Relaxed structures from a DFT study of these cases:
- a 2-atom Ti cluster on bare monoclinic HfO2(-111)
- a single Ti adatom on bare monoclinic HfO2(-111)
- a 3-atom Ti cluster on bare monoclinic HfO2(-111)
- a 4-atom Ti cluster on bare monoclinic HfO2(-111)
- a 5-atom Ti cluster on bare monoclinic HfO2(-111)
- a 6-atom Ti cluster on bare monoclinic HfO2(-111)

They can include metastable forms and reference structures, such as a clean host or a free molecule. Learned potentials proposed many of the starting structures, and made any amorphous part.

A slab (Hf36O72Ti3, net moment 2 μB), relaxed in PBEsol with the first 36 atoms held:
111
Lattice="11.8704 0 0 -4.9449 11.0328 0 0 0 27.3" pbc="T T F"
O 7.924 3.174 2
O 2.319 6.852 2
O -3.286 10.529 2
O 10.59 0.416 2.448
O 4.985 4.093 2.448
O -0.62 7.771 2.448
O 4.385 0.5 2.553
O -1.22 4.177 2.553
O 5.045 7.855 2.553
O 8.164 0.628 2.949
Hf 9.442 2.306 2.904
O 2.559 4.306 2.949
Hf 3.837 5.984 2.904
O -3.046 7.983 2.949
Hf -1.768 9.662 2.904
O 1.771 1.988 3.136
O 8.036 5.665 3.136
O 2.431 9.343 3.136
Hf 3.79 2.556 3.16
Hf -1.815 6.234 3.16
Hf 4.451 9.911 3.16
Hf 6.25 0.095 3.445
Hf 0.579 0.316 3.425
Hf 0.645 3.772 3.445
Hf 6.844 3.994 3.425
Hf 6.91 7.45 3.445
Hf 1.239 7.671 3.425
O 5.826 2.098 3.943
O 0.221 5.776 3.943
O 6.486 9.454 3.943
O -0.571 2.208 4.154
O 5.695 5.886 4.154
O 0.09 9.564 4.154
O 8.513 3.06 4.492
O 2.908 6.738 4.492
O -2.697 10.416 4.492
O 3.743 2.888 5.13
O -1.876 6.561 5.134
O 4.38 10.252 5.126
O 6.642 0.19 5.502
O 1.03 3.857 5.493
O 7.286 7.498 5.498
O 0.219 0.279 5.717
O 6.507 3.946 5.726
O 0.886 7.622 5.73
Hf 5.494 2.011 6.023
Hf -0.129 5.699 6.022
Hf 6.134 9.381 6.044
O 4.223 0.43 6.201
O -1.392 4.101 6.195
O 4.871 7.772 6.225
Hf -0.287 2.24 6.273
Hf 5.984 5.914 6.272
Hf 0.378 9.613 6.295
Hf 8.539 3.541 6.503
Hf 2.914 7.224 6.488
Hf -2.687 10.868 6.479
O 9.648 1.686 6.606
O 4.023 5.357 6.555
O -1.556 9.018 6.568
Hf 2.775 3.771 6.721
Hf -2.841 7.452 6.747
Hf 8.391 0.066 6.77
O 1.771 1.832 7.027
O 8.018 5.513 7.101
O 2.396 9.203 7.063
O -3.982 9.28 7.189
O 7.229 1.937 7.295
O 1.598 5.586 7.275
O 4.544 2.922 7.628
O -1.073 6.544 7.65
O 5.138 10.222 7.624
O -0.211 2.753 8.303
O 5.965 6.284 8.315
O 0.342 10.04 8.332
O 8.856 3.582 8.644
O 3.157 7.219 8.593
O -2.298 10.949 8.582
O 2.437 3.681 8.812
O -3.133 7.368 8.825
O 8 0.007 8.881
Hf 1.525 1.729 9.236
Hf 7.616 2.026 9.339
Hf 1.968 5.656 9.32
O 0.139 0.148 9.401
Hf 7.69 5.513 9.376
Hf 1.982 9.153 9.376
Hf -3.58 9.407 9.363
Hf 4.505 3.277 9.583
Hf -1.141 6.839 9.623
O 6.302 8.768 9.629
O 0.858 7.427 9.692
Hf 5.059 10.55 9.684
O 5.704 1.516 9.829
O 6.531 3.851 9.756
Hf 4.931 7.121 9.789
Hf -1.19 3.391 9.873
O 0.103 5.067 9.925
Hf -0.577 10.912 9.937
O 3.848 5.3 10.23
O 9.455 1.631 10.257
O 3.326 1.796 10.298
O 3.886 8.945 10.317
O -2.34 5.334 10.353
O -1.664 8.851 10.384
O 0.3 2.301 10.849
O 0.966 10.001 10.81
O 6.621 6.53 10.861
Ti 0.411 0.299 11.475
Ti 6.757 8.543 11.58
Ti -2.803 9.357 11.938

A slab (Hf36O72Ti3, net moment 2 μB), relaxed in rev-vdW-DF2 with the first 36 atoms held:
111
Lattice="11.8704 0 0 -4.9449 11.0328 0 0 0 27.3" pbc="T T F"
O 7.924 3.174 2
O 2.319 6.852 2
O -3.286 10.529 2
O 10.59 0.416 2.448
O 4.985 4.093 2.448
O -0.62 7.771 2.448
O 4.385 0.5 2.553
O -1.22 4.177 2.553
O 5.045 7.855 2.553
O 8.164 0.628 2.949
Hf 9.442 2.306 2.904
O 2.559 4.306 2.949
Hf 3.837 5.984 2.904
O -3.046 7.983 2.949
Hf -1.768 9.662 2.904
O 1.771 1.988 3.136
O 8.036 5.665 3.136
O 2.431 9.343 3.136
Hf 3.79 2.556 3.16
Hf -1.815 6.234 3.16
Hf 4.451 9.911 3.16
Hf 6.25 0.095 3.445
Hf 0.579 0.316 3.425
Hf 0.645 3.772 3.445
Hf 6.844 3.994 3.425
Hf 6.91 7.45 3.445
Hf 1.239 7.671 3.425
O 5.826 2.098 3.943
O 0.221 5.776 3.943
O 6.486 9.454 3.943
O -0.571 2.208 4.154
O 5.695 5.886 4.154
O 0.09 9.564 4.154
O 8.513 3.06 4.492
O 2.908 6.738 4.492
O -2.697 10.416 4.492
O 3.739 2.887 5.144
O -1.879 6.565 5.149
O 4.378 10.256 5.141
O 6.646 0.191 5.517
O 1.035 3.858 5.507
O 7.292 7.502 5.512
O 0.217 0.276 5.739
O 6.502 3.943 5.746
O 0.882 7.62 5.75
Hf 5.495 2.014 6.045
Hf -0.129 5.704 6.043
Hf 6.135 9.383 6.067
O 4.22 0.429 6.229
O -1.394 4.102 6.214
O 4.871 7.771 6.246
Hf -0.288 2.241 6.296
Hf 5.984 5.914 6.295
Hf 0.378 9.612 6.321
Hf 8.536 3.536 6.524
Hf 2.913 7.218 6.508
Hf -2.689 10.86 6.502
O 9.647 1.681 6.628
O 4.022 5.352 6.572
O -1.559 9.012 6.588
Hf 2.773 3.763 6.748
Hf 8.39 0.056 6.799
Hf -2.845 7.442 6.78
O 1.769 1.828 7.06
O 8.021 5.511 7.126
O 2.398 9.199 7.091
O -3.989 9.273 7.237
O 7.222 1.93 7.334
O 1.591 5.582 7.313
O 4.547 2.914 7.672
O -1.073 6.532 7.695
O 5.141 10.211 7.667
O -0.223 2.749 8.345
O 5.958 6.27 8.357
O 0.339 10.028 8.376
O 3.168 7.213 8.626
O -2.304 10.946 8.628
O 8.855 3.579 8.68
O 8.001 -0.001 8.928
O 2.437 3.676 8.855
O -3.139 7.362 8.878
Hf 1.517 1.73 9.284
Hf 7.611 2.02 9.392
Hf 7.686 5.505 9.434
Hf 1.967 5.651 9.372
Hf 1.985 9.152 9.435
Hf -3.586 9.399 9.428
O 0.134 0.149 9.459
Hf 4.499 3.268 9.643
Hf -1.142 6.836 9.681
O 0.86 7.425 9.749
O 6.296 8.76 9.697
Hf 5.06 10.546 9.747
O 6.527 3.842 9.828
Hf 4.929 7.112 9.85
O 5.696 1.5 9.877
Hf -1.197 3.39 9.935
O 0.103 5.061 9.983
Hf -0.584 10.897 9.998
O 9.447 1.628 10.331
O 3.839 5.294 10.306
O 3.311 1.79 10.375
O -2.346 5.325 10.428
O -1.663 8.848 10.447
O 3.88 8.934 10.396
O 0.305 2.31 10.914
O 6.622 6.515 10.926
O 0.974 10.001 10.88
Ti 0.411 0.298 11.57
Ti 6.755 8.548 11.68
Ti -2.8 9.363 12.034

A slab (Hf36O72Ti3, net moment 2 μB), relaxed in PBEsol with the first 36 atoms held:
111
Lattice="11.8704 0 0 -4.9449 11.0328 0 0 0 27.3" pbc="T T F"
O 7.924 3.174 2
O 2.319 6.852 2
O -3.286 10.529 2
O 10.59 0.416 2.448
O 4.985 4.093 2.448
O -0.62 7.771 2.448
O 4.385 0.5 2.553
O -1.22 4.177 2.553
O 5.045 7.855 2.553
O 8.164 0.628 2.949
Hf 9.442 2.306 2.904
O 2.559 4.306 2.949
Hf 3.837 5.984 2.904
O -3.046 7.983 2.949
Hf -1.768 9.662 2.904
O 1.771 1.988 3.136
O 8.036 5.665 3.136
O 2.431 9.343 3.136
Hf 3.79 2.556 3.16
Hf -1.815 6.234 3.16
Hf 4.451 9.911 3.16
Hf 6.25 0.095 3.445
Hf 0.579 0.316 3.425
Hf 0.645 3.772 3.445
Hf 6.844 3.994 3.425
Hf 6.91 7.45 3.445
Hf 1.239 7.671 3.425
O 5.826 2.098 3.943
O 0.221 5.776 3.943
O 6.486 9.454 3.943
O -0.571 2.208 4.154
O 5.695 5.886 4.154
O 0.09 9.564 4.154
O 8.513 3.06 4.492
O 2.908 6.738 4.492
O -2.697 10.416 4.492
O 3.736 2.892 5.127
O -1.872 6.563 5.133
O 4.387 10.251 5.126
O 6.63 0.165 5.493
O 1.032 3.867 5.496
O 7.294 7.525 5.504
O 0.233 0.266 5.734
O 6.492 3.943 5.729
O 0.886 7.614 5.719
Hf 5.508 2.01 6.033
Hf -0.133 5.693 6.026
Hf 6.116 9.395 6.05
O 4.214 0.425 6.213
O -1.399 4.109 6.205
O 4.875 7.768 6.197
Hf 0.358 9.598 6.245
Hf -0.271 2.252 6.274
Hf 5.987 5.912 6.27
Hf 8.52 3.505 6.52
Hf 2.939 7.198 6.47
Hf -2.682 10.888 6.498
O 9.671 1.684 6.584
O 4.036 5.354 6.582
O -1.582 9.019 6.551
Hf 2.769 3.748 6.739
Hf -2.848 7.434 6.743
Hf 8.399 0.117 6.765
O 1.772 1.833 7.049
O 2.392 9.186 7.024
O 8.025 5.5 7.065
O 7.232 1.913 7.255
O 1.623 5.613 7.279
O -3.997 9.273 7.287
O 4.505 2.891 7.619
O -1.088 6.574 7.642
O 5.146 10.219 7.636
O -0.198 2.809 8.259
O 6.003 6.344 8.305
O 0.35 10.001 8.297
O 3.231 7.31 8.624
O -2.357 10.891 8.617
O 8.802 3.555 8.668
O 2.44 3.698 8.839
O -3.191 7.36 8.833
O 3.079 11.02 8.824
Hf 2.065 9.08 9.149
Hf 7.699 5.393 9.325
Hf 2.017 5.705 9.318
Hf -3.626 9.357 9.332
Hf 1.373 1.803 9.359
Hf 7.596 1.961 9.514
O 0.249 0.099 9.596
Hf 4.453 3.2 9.582
O 6.444 3.762 9.636
Hf -1.149 6.946 9.6
O 0.875 7.511 9.632
O 5.625 1.434 9.71
Hf 5.133 10.577 9.738
Hf -1.175 3.576 9.83
Hf -0.581 10.835 9.846
O 0.126 5.219 9.87
Hf 5.127 7.065 9.906
O 6.303 8.8 9.876
O 9.776 1.612 10.024
O 3.864 5.302 10.221
O -1.742 8.967 10.246
O 3.246 1.663 10.319
O -2.311 5.413 10.297
O 3.709 9.075 10.498
O 0.317 2.646 10.779
O 6.62 6.213 10.789
O 1.082 10.037 10.813
Ti 2.833 10.393 11.701
Ti 9.285 1.458 11.92
Ti 4.986 10.588 13.018

A slab (Hf36O72Ti3, net moment 2 μB), relaxed in rev-vdW-DF2 with the first 36 atoms held:
111
Lattice="11.8704 0 0 -4.9449 11.0328 0 0 0 27.3" pbc="T T F"
O 7.924 3.174 2
O 2.319 6.852 2
O -3.286 10.529 2
O 10.59 0.416 2.448
O 4.985 4.093 2.448
O -0.62 7.771 2.448
O 4.385 0.5 2.553
O -1.22 4.177 2.553
O 5.045 7.855 2.553
O 8.164 0.628 2.949
Hf 9.442 2.306 2.904
O 2.559 4.306 2.949
Hf 3.837 5.984 2.904
O -3.046 7.983 2.949
Hf -1.768 9.662 2.904
O 1.771 1.988 3.136
O 8.036 5.665 3.136
O 2.431 9.343 3.136
Hf 3.79 2.556 3.16
Hf -1.815 6.234 3.16
Hf 4.451 9.911 3.16
Hf 6.25 0.095 3.445
Hf 0.579 0.316 3.425
Hf 0.645 3.772 3.445
Hf 6.844 3.994 3.425
Hf 6.91 7.45 3.445
Hf 1.239 7.671 3.425
O 5.826 2.098 3.943
O 0.221 5.776 3.943
O 6.486 9.454 3.943
O -0.571 2.208 4.154
O 5.695 5.886 4.154
O 0.09 9.564 4.154
O 8.513 3.06 4.492
O 2.908 6.738 4.492
O -2.697 10.416 4.492
O 3.732 2.893 5.142
O -1.876 6.566 5.148
O 4.385 10.255 5.141
O 6.635 0.166 5.507
O 1.036 3.868 5.509
O 7.299 7.526 5.52
O 6.489 3.942 5.75
O 0.882 7.613 5.741
O 0.229 0.264 5.754
Hf -0.133 5.696 6.048
Hf 5.508 2.014 6.055
Hf 6.116 9.398 6.074
O 4.212 0.424 6.238
O -1.402 4.109 6.227
O 4.871 7.768 6.213
Hf -0.271 2.252 6.296
Hf 5.987 5.915 6.296
Hf 0.358 9.599 6.268
Hf 8.517 3.501 6.544
Hf 2.936 7.194 6.488
Hf -2.685 10.882 6.52
O 9.671 1.679 6.61
O 4.033 5.35 6.598
O -1.584 9.014 6.569
Hf 8.399 0.108 6.793
Hf 2.768 3.741 6.766
Hf -2.85 7.426 6.774
O 1.771 1.83 7.077
O 8.024 5.497 7.099
O 2.394 9.186 7.054
O 7.224 1.908 7.293
O 1.614 5.606 7.317
O -4.003 9.268 7.328
O 4.508 2.887 7.661
O -1.085 6.564 7.689
O 5.149 10.204 7.682
O -0.209 2.8 8.302
O 5.992 6.344 8.35
O 0.343 9.986 8.341
O 8.802 3.545 8.71
O 3.234 7.302 8.651
O -2.354 10.891 8.657
O 2.439 3.69 8.882
O -3.193 7.356 8.88
O 3.09 11.017 8.869
Hf 2.07 9.078 9.194
Hf 1.379 1.798 9.412
Hf 7.69 5.395 9.382
Hf 2.014 5.699 9.37
Hf -3.635 9.354 9.386
O 0.237 0.103 9.644
Hf 7.591 1.948 9.573
Hf 4.45 3.193 9.639
O 5.618 1.418 9.741
O 6.442 3.758 9.703
Hf -1.153 6.94 9.662
O 0.876 7.51 9.693
Hf 5.122 10.575 9.813
Hf -1.174 3.565 9.887
O 0.123 5.212 9.93
O 6.301 8.799 9.937
Hf -0.584 10.821 9.911
Hf 5.111 7.07 9.97
O 9.748 1.623 10.145
O 3.852 5.298 10.296
O -1.752 8.963 10.325
O 3.244 1.652 10.401
O -2.321 5.402 10.373
O 3.717 9.031 10.555
O 0.33 2.643 10.842
O 6.619 6.22 10.855
O 1.098 10.033 10.876
Ti 2.846 10.308 11.823
Ti 9.229 1.411 12.047
Ti 5.036 10.559 13.163

A slab (Hf36O72Ti4, net moment 2 μB), relaxed in r2SCAN+rVV10 with the first 36 atoms held:
112
Lattice="11.8704 0 0 -4.9449 11.0328 0 0 0 27.3" pbc="T T F"
O 7.924 3.174 2
O 2.319 6.852 2
O -3.286 10.529 2
O 10.59 0.416 2.448
O 4.985 4.093 2.448
O -0.62 7.771 2.448
O 4.385 0.5 2.553
O -1.22 4.177 2.553
O 5.045 7.855 2.553
O 8.164 0.628 2.949
Hf 9.442 2.306 2.904
O 2.559 4.306 2.949
Hf 3.837 5.984 2.904
O -3.046 7.983 2.949
Hf -1.768 9.662 2.904
O 1.771 1.988 3.136
O 8.036 5.665 3.136
O 2.431 9.343 3.136
Hf 3.79 2.556 3.16
Hf -1.815 6.234 3.16
Hf 4.451 9.911 3.16
Hf 6.25 0.095 3.445
Hf 0.579 0.316 3.425
Hf 0.645 3.772 3.445
Hf 6.844 3.994 3.425
Hf 6.91 7.45 3.445
Hf 1.239 7.671 3.425
O 5.826 2.098 3.943
O 0.221 5.776 3.943
O 6.486 9.454 3.943
O -0.571 2.208 4.154
O 5.695 5.886 4.154
O 0.09 9.564 4.154
O 8.513 3.06 4.492
O 2.908 6.738 4.492
O -2.697 10.416 4.492
O 3.738 2.878 5.133
O -1.878 6.564 5.137
O 4.389 10.256 5.123
O 6.642 0.188 5.503
O 1.029 3.855 5.493
O 7.292 7.505 5.504
O 0.217 0.277 5.722
O 6.506 3.947 5.73
O 0.884 7.615 5.735
Hf 5.494 2.012 6.03
Hf -0.131 5.702 6.027
Hf 6.145 9.386 6.053
O 4.231 0.428 6.232
O -1.393 4.105 6.203
O 4.879 7.77 6.234
Hf -0.29 2.235 6.276
Hf 5.98 5.91 6.271
Hf 0.379 9.6 6.301
Hf 8.54 3.543 6.499
O 4.018 5.347 6.532
Hf 2.923 7.217 6.479
O -1.566 9.02 6.546
Hf -2.679 10.872 6.495
O 9.644 1.689 6.604
Hf 2.768 3.759 6.723
Hf 8.392 0.065 6.758
Hf -2.843 7.463 6.755
O 1.765 1.831 7.028
O 2.427 9.195 7.038
O 8.029 5.519 7.103
O -3.979 9.295 7.22
O 7.222 1.936 7.296
O 1.593 5.577 7.281
O 4.546 2.928 7.637
O 5.138 10.227 7.619
O -1.071 6.555 7.659
O -0.229 2.746 8.309
O 5.955 6.239 8.314
O 0.332 9.899 8.329
O 8.824 3.579 8.643
O 3.16 7.203 8.584
O -2.299 10.985 8.624
O 2.441 3.666 8.822
O -3.139 7.386 8.843
O 3.057 11.031 8.867
Hf 1.476 1.742 9.267
Hf 7.598 2.01 9.342
Hf 1.963 5.644 9.324
Hf 2.011 9.111 9.338
O 0.119 0.164 9.39
Hf 7.691 5.506 9.36
Hf -3.575 9.429 9.415
Hf 4.514 3.299 9.59
Hf -1.133 6.852 9.627
O 6.294 8.741 9.596
O 0.877 7.405 9.735
Hf 5.061 10.523 9.678
O 5.661 1.518 9.802
O 6.521 3.849 9.784
Hf 4.935 7.126 9.776
Hf -1.226 3.419 9.866
O 0.093 5.062 9.9
Hf -0.518 10.858 9.985
O 3.852 5.292 10.233
O 9.432 1.632 10.251
O -2.347 5.339 10.35
O -1.598 8.871 10.337
O 3.895 8.925 10.305
O 3.276 1.892 10.477
O 1.072 10.005 10.788
O 0.233 2.371 10.874
O 6.618 6.528 10.859
Ti 0.284 0.372 11.5
Ti 6.842 8.453 11.614
Ti -2.506 9.502 12.029
Ti 2.588 0.937 12.096

A slab (Hf36O72Ti4, net moment 2 μB), relaxed in r2SCAN+rVV10 with the first 36 atoms held:
112
Lattice="11.8704 0 0 -4.9449 11.0328 0 0 0 27.3" pbc="T T F"
O 7.924 3.174 2
O 2.319 6.852 2
O -3.286 10.529 2
O 10.59 0.416 2.448
O 4.985 4.093 2.448
O -0.62 7.771 2.448
O 4.385 0.5 2.553
O -1.22 4.177 2.553
O 5.045 7.855 2.553
O 8.164 0.628 2.949
Hf 9.442 2.306 2.904
O 2.559 4.306 2.949
Hf 3.837 5.984 2.904
O -3.046 7.983 2.949
Hf -1.768 9.662 2.904
O 1.771 1.988 3.136
O 8.036 5.665 3.136
O 2.431 9.343 3.136
Hf 3.79 2.556 3.16
Hf -1.815 6.234 3.16
Hf 4.451 9.911 3.16
Hf 6.25 0.095 3.445
Hf 0.579 0.316 3.425
Hf 0.645 3.772 3.445
Hf 6.844 3.994 3.425
Hf 6.91 7.45 3.445
Hf 1.239 7.671 3.425
O 5.826 2.098 3.943
O 0.221 5.776 3.943
O 6.486 9.454 3.943
O -0.571 2.208 4.154
O 5.695 5.886 4.154
O 0.09 9.564 4.154
O 8.513 3.06 4.492
O 2.908 6.738 4.492
O -2.697 10.416 4.492
O 3.746 2.886 5.127
O -1.877 6.57 5.136
O 4.386 10.255 5.135
O 6.649 0.187 5.508
O 1.03 3.857 5.492
O 7.29 7.503 5.503
O 0.219 0.277 5.724
O 6.508 3.945 5.733
O 0.885 7.627 5.734
Hf 5.501 2.01 6.029
Hf -0.131 5.709 6.027
Hf 6.137 9.389 6.065
O 4.225 0.432 6.204
O -1.391 4.106 6.194
O 4.874 7.778 6.228
Hf -0.293 2.237 6.268
Hf 5.98 5.914 6.266
Hf 0.379 9.615 6.307
Hf 8.545 3.534 6.497
O 4.023 5.356 6.539
Hf 2.917 7.231 6.484
Hf -2.68 10.864 6.477
O 9.647 1.683 6.598
O -1.558 9.018 6.565
Hf 2.777 3.777 6.705
Hf 8.403 0.054 6.788
Hf -2.843 7.459 6.754
O 1.775 1.832 7.014
O 8.028 5.513 7.096
O 2.404 9.203 7.068
O -3.98 9.285 7.216
O 7.232 1.927 7.301
O 1.595 5.595 7.269
O 4.544 2.92 7.627
O -1.079 6.548 7.659
O 5.152 10.218 7.663
O -0.219 2.744 8.295
O 5.966 6.281 8.305
O 0.342 10.038 8.338
O 8.856 3.584 8.632
O 3.181 7.197 8.578
O -2.309 10.958 8.582
O 2.434 3.687 8.792
O -3.141 7.377 8.846
O 8.023 0.004 8.905
Hf 1.533 1.744 9.196
Hf 7.614 2.015 9.347
Hf 7.715 5.471 9.323
Hf 1.965 5.653 9.317
Hf 1.973 9.167 9.389
Hf -3.552 9.421 9.408
O 0.143 0.141 9.466
Hf 4.512 3.28 9.582
Hf -1.137 6.856 9.633
O 6.534 3.841 9.724
O 0.872 7.429 9.688
O 6.312 8.732 9.71
O 5.702 1.517 9.844
Hf 4.918 7.113 9.772
Hf 5.078 10.529 9.768
Hf -1.186 3.397 9.876
O 0.103 5.072 9.912
Hf -0.591 10.914 9.974
O 3.848 5.296 10.231
O 9.46 1.653 10.255
O 3.31 1.815 10.283
O -2.339 5.328 10.345
O -1.611 8.866 10.336
O 3.865 8.926 10.305
O 0.354 2.356 10.823
O 6.61 6.426 10.844
O 0.983 10.018 10.828
Ti 0.548 0.412 11.536
Ti 6.976 8.238 11.612
Ti -2.63 9.495 12.04
Ti 6.217 10.107 13.102

A slab (Hf36O72Ti4, net moment 4 μB), relaxed in r2SCAN+rVV10 with the first 36 atoms held:
112
Lattice="11.8704 0 0 -4.9449 11.0328 0 0 0 27.3" pbc="T T F"
O 7.924 3.174 2
O 2.319 6.852 2
O -3.286 10.529 2
O 10.59 0.416 2.448
O 4.985 4.093 2.448
O -0.62 7.771 2.448
O 4.385 0.5 2.553
O -1.22 4.177 2.553
O 5.045 7.855 2.553
O 8.164 0.628 2.949
Hf 9.442 2.306 2.904
O 2.559 4.306 2.949
Hf 3.837 5.984 2.904
O -3.046 7.983 2.949
Hf -1.768 9.662 2.904
O 1.771 1.988 3.136
O 8.036 5.665 3.136
O 2.431 9.343 3.136
Hf 3.79 2.556 3.16
Hf -1.815 6.234 3.16
Hf 4.451 9.911 3.16
Hf 6.25 0.095 3.445
Hf 0.579 0.316 3.425
Hf 0.645 3.772 3.445
Hf 6.844 3.994 3.425
Hf 6.91 7.45 3.445
Hf 1.239 7.671 3.425
O 5.826 2.098 3.943
O 0.221 5.776 3.943
O 6.486 9.454 3.943
O -0.571 2.208 4.154
O 5.695 5.886 4.154
O 0.09 9.564 4.154
O 8.513 3.06 4.492
O 2.908 6.738 4.492
O -2.697 10.416 4.492
O 3.731 2.901 5.125
O -1.866 6.56 5.132
O 4.387 10.239 5.138
O 6.634 0.152 5.505
O 1.037 3.865 5.504
O 7.294 7.534 5.493
O 0.224 0.26 5.737
O 6.483 3.954 5.721
O 0.901 7.627 5.731
Hf -0.112 5.692 6.03
Hf 6.137 9.381 6.029
Hf 5.485 2.032 6.053
O 4.218 0.418 6.225
O -1.373 4.106 6.222
O 4.874 7.782 6.207
Hf -0.281 2.245 6.301
Hf 5.976 5.914 6.276
Hf 0.375 9.592 6.272
Hf 8.533 3.521 6.487
Hf 2.936 7.218 6.497
Hf -2.68 10.894 6.481
O 9.643 1.666 6.554
O 4.038 5.364 6.601
O -1.581 9.025 6.551
Hf -2.837 7.437 6.722
Hf 8.369 0.105 6.754
Hf 2.786 3.742 6.757
O 1.769 1.839 7.036
O 8.031 5.511 7.025
O 2.421 9.195 7.105
O 7.23 1.942 7.224
O 1.616 5.614 7.292
O -4.009 9.256 7.281
O 4.479 2.863 7.63
O -1.066 6.597 7.641
O 5.191 10.226 7.66
O -0.319 2.565 8.324
O 6.04 6.417 8.31
O 0.361 9.961 8.314
O 8.927 3.643 8.613
O 3.218 7.254 8.638
O -2.435 10.879 8.586
O 8.071 0.033 8.843
O -3.163 7.344 8.821
O 2.393 3.682 8.862
Hf 1.345 1.757 9.335
Hf 7.75 5.417 9.269
Hf 1.988 5.69 9.338
Hf 2.093 9.181 9.35
Hf -3.636 9.322 9.326
Hf 7.678 2.081 9.398
O 6.393 3.825 9.409
Hf -1.1 6.977 9.597
Hf 5.137 10.521 9.631
O 0.221 0.047 9.724
O 5.659 1.41 9.675
Hf 4.388 3.177 9.681
O 0.054 5.201 9.809
O 0.909 7.534 9.751
Hf -0.66 10.814 9.791
Hf 5.038 7.088 9.866
O 6.364 8.731 9.901
Hf -1.178 3.512 9.993
O -1.745 8.975 10.233
O 9.628 1.504 10.305
O 3.232 1.58 10.29
O 3.82 5.31 10.251
O 3.921 9.001 10.335
O -2.337 5.579 10.495
O 0.411 2.648 10.789
O 6.496 6.027 10.872
O 1.018 10.189 10.863
Ti 6.553 4.038 11.496
Ti 6.264 1.055 11.633
Ti 8.726 2.086 12.026
Ti 8.774 4.537 12.062

A slab (Hf36O72Ti4, net moment 2 μB), relaxed in r2SCAN+rVV10 with the first 36 atoms held:
112
Lattice="11.8704 0 0 -4.9449 11.0328 0 0 0 27.3" pbc="T T F"
O 7.924 3.174 2
O 2.319 6.852 2
O -3.286 10.529 2
O 10.59 0.416 2.448
O 4.985 4.093 2.448
O -0.62 7.771 2.448
O 4.385 0.5 2.553
O -1.22 4.177 2.553
O 5.045 7.855 2.553
O 8.164 0.628 2.949
Hf 9.442 2.306 2.904
O 2.559 4.306 2.949
Hf 3.837 5.984 2.904
O -3.046 7.983 2.949
Hf -1.768 9.662 2.904
O 1.771 1.988 3.136
O 8.036 5.665 3.136
O 2.431 9.343 3.136
Hf 3.79 2.556 3.16
Hf -1.815 6.234 3.16
Hf 4.451 9.911 3.16
Hf 6.25 0.095 3.445
Hf 0.579 0.316 3.425
Hf 0.645 3.772 3.445
Hf 6.844 3.994 3.425
Hf 6.91 7.45 3.445
Hf 1.239 7.671 3.425
O 5.826 2.098 3.943
O 0.221 5.776 3.943
O 6.486 9.454 3.943
O -0.571 2.208 4.154
O 5.695 5.886 4.154
O 0.09 9.564 4.154
O 8.513 3.06 4.492
O 2.908 6.738 4.492
O -2.697 10.416 4.492
O 3.726 2.9 5.135
O -1.859 6.565 5.127
O 4.388 10.249 5.136
O 6.63 0.147 5.503
O 1.044 3.863 5.508
O 7.295 7.536 5.492
O 0.225 0.273 5.734
O 6.484 3.955 5.724
O 0.902 7.622 5.733
Hf -0.104 5.688 6.03
Hf 6.135 9.387 6.028
Hf 5.476 2.034 6.065
O 4.214 0.422 6.226
O -1.381 4.11 6.201
O 4.874 7.784 6.192
Hf -0.281 2.261 6.308
Hf 5.972 5.916 6.268
Hf 0.375 9.592 6.266
Hf 8.53 3.509 6.476
Hf 2.94 7.211 6.497
O -1.582 9.035 6.541
Hf -2.688 10.908 6.484
O 9.652 1.664 6.568
O 4.042 5.36 6.599
Hf -2.828 7.454 6.704
Hf 8.367 0.103 6.753
Hf 2.799 3.731 6.79
O 8.04 5.511 7.015
O 1.744 1.848 7.071
O 2.423 9.191 7.097
O 7.23 1.929 7.216
O 1.626 5.604 7.302
O -4.01 9.272 7.269
O -1.062 6.598 7.627
O 4.492 2.862 7.663
O 5.186 10.224 7.659
O -0.318 2.687 8.338
O 6.047 6.424 8.295
O 0.362 9.961 8.305
O 8.9 3.604 8.583
O 3.249 7.263 8.631
O -2.424 10.874 8.578
O 8.07 0.022 8.846
O -3.171 7.366 8.792
O 2.42 3.682 8.908
Hf 7.797 5.424 9.197
Hf 2.008 5.694 9.348
Hf 2.111 9.148 9.321
Hf -3.641 9.331 9.317
Hf 1.315 1.813 9.388
Hf 7.657 2.066 9.405
O 6.407 3.82 9.464
Hf -1.095 6.957 9.583
Hf 5.128 10.534 9.632
O 0.211 0.076 9.682
O 5.654 1.378 9.711
O 0.927 7.52 9.72
Hf 4.42 3.172 9.773
O 0.097 5.196 9.849
Hf -0.685 10.789 9.773
Hf 5.076 7.076 9.876
O 6.368 8.753 9.915
Hf -1.252 3.557 9.974
O -1.757 8.974 10.231
O 9.601 1.513 10.335
O 3.206 1.569 10.307
O 3.853 5.337 10.259
O -2.296 5.492 10.284
O 3.925 9.004 10.344
O 0.324 2.663 10.827
O 6.616 6.036 10.823
O 1.002 10.104 10.844
Ti 6.807 4.091 11.536
Ti 6.322 0.885 11.614
Ti 8.579 2.132 12.037
Ti 5.553 2.762 13.089
